Ru at the Σ5 (210)[001] symmetric tilt grain boundary in fcc Cu, substituting for Cu, 7.0 solute atoms per nm² by r²SCAN => shortest Ru-Cu distance 2.65 Å, Bader charge of the Ru solute -0.05 e, expansion normal to the boundary, relative to the clean one 0.08 Å